Calculated properties

tetragonal Ca4BiAs (I4mm), Si substitutional on As, 1 out of 5 / DFT (PBEsol) / total spin moment per cell: 1.003 Bohr magnetons / largest atomic spin magnetic moment: 0.012 Bohr magnetons
hexagonal ordered W0.5Mo0.5Te2 (P-6m2), -1.5% biaxial strain in the (0001) plane / HSE06@PBE / calculated maximum gap around the Fermi energy: 1.010 eV / calculated E_LUMO − E_HOMO: 1.010 eV